[r2SCAN for the defects, against the other code's G0W0 band edges] ZrCuSiAs-type LaZnAsO: p-type pinning energy E_pin(p) − E_VBM(G₀W₀) = -0.44 eV, n-type pinning energy below the G0W0 conduction band minimum = 0.13 eV
[r2SCAN for the defects, against the other code's G0W0 band edges] La5 Nd3 O12 (space group P3m1, trigonal): p-type pinning energy E_pin(p) − E_VBM(G₀W₀) = 1.49 eV
[r2SCAN+rVV10 for the defects, against the other code's G0W0 band edges] rock salt baria (space group Fm3̄m, cubic): p-type pinning energy E_pin(p) − E_VBM(G₀W₀) = 0.59 eV, n-type pinning energy below the G0W0 conduction band minimum = -0.80 eV